DFT results

Q: What does r2SCAN give for the recoil ejection of F from the surface of fluorinated monoclinic HfO₂(001) with a bridging-F coverage of 7.6 nm⁻² (outermost F atom held by 2 F-Hf bonds to the surface, recoil direction 50° from the outward normal with random open azimuth, 1.06 nm² cell, 0 K) (remark: on a coarse k-mesh that may miss the band edges)?
A: The calculated band gap of the slab (before the kick) is 4.82 eV.